Calculated properties

crystal; symmetry; theory; remark; enthalpy of formation [eV atom⁻¹]; observed
O2SiV; R-3m, #166; hybrid DFT (HSE06); doubtful: the run may have ended in a false, metastable or unconverged electronic or spin state; -1.66; -
Hg3LiPd2Y6; I4mm, #107; hybrid DFT (HSE06); -; -0.67; -
O6SrTeZn2; R-3, #148; MACE-MPA-0+D3(BJ) (machine-learned potential); -; -1.87; -
Ta4CoSi; I422; r²SCAN+rVV10; -; -0.44; -
Ga2Te5; Cmc21; DFT (LDA); doubtful: it includes the strain energy of another functional's geometry; -0.18; -
HfN3NbTi; I4mm, #107; DFT-PBEsol; -; -1.65; -
AlInSe4Sr; P4/nbm, #125; r²SCAN+D3(BJ)-ATM; -; -1.34; -
Ga2SSeTe2Zn; P1, #1; DFT-PBEsol; -; -0.49; -
AgCaSSe2Y; Cmcm, #63; PET-MAD-S 1.6+D3(BJ) (machine-learned potential); -; -1.77; -
Cl2NbTe2; C2/m, #12; DFT (LDA); doubtful: it includes the strain energy of another functional's geometry; -0.84; -
Rh3Zn; Pm-3m, #221; DFT (LDA); -; -0.09; -
AcKPbSe4Sn; I-4m2, #119; PET-MAD-S 1.6 (machine-learned potential); -; -1.25; -
Ti2MoNi; P4/mmm; hybrid DFT (HSE06); doubtful: it includes the strain energy of another functional's geometry; -0.24; -
LiMgPtSb; F-43m, #216; DFT-PBEsol; -; -0.62; -
AlBInP3; Cm, #8; PET-MAD-S 1.6 (machine-learned potential); -; -0.32; -
BCu2InSe4; I-4, #82; PBEsol+D3; -; -0.21; -
digallium triselenide; C2/m, #12; DFT (LDA); -; -0.48; Ga2Se3 (phase not stated): formation enthalpy -406 kJ/mol